InGaZnO₄ in the amorphous phase, O atom (neighbours Ga at 1.93 Å (which has 4 O), In at 2.16 Å (5 O), In at 2.17 Å (6 O), In at 2.34 Å (6 O); 2.5 Å from the defect) at an O vacancy (charge 0; the missing O was bonded to 3 In and 1 Ga; nearest metals In at 1.8 Å, In at 2.0 Å, In at 2.2 Å, Ga at 2.4 Å and Ga at 3.3 Å) / r2SCAN with a full core hole (remark: such values missed their lab check; a learned potential made the glass) / shift of the onset of the O K-edge absorption (relative to the same atom without the defect): -0.41 eV / shift of the centroid of the O K-edge absorption (relative to the same atom without the defect): -0.16 eV